Simulation summary

compound, symmetry, expt., method, minimum direct band gap (QSGW) [eV]
alpha-SnTe, -, "SnTe (NaCl type, Fm-3m): band gap = 0.18 eV (at L)", QSGW, 0.45
Cd4Zn4S7, F-43m, -, QSGW, 2.71
Tl3ScIn2Se6, C2/m, -, QSGW, 1.27
BiSrSbO6, P312, -, QSGW, 5.27
Zn2H2O, I-4m2, -, QSGW, 6.29
AgF3, C2/c, -, QSGW, 3.88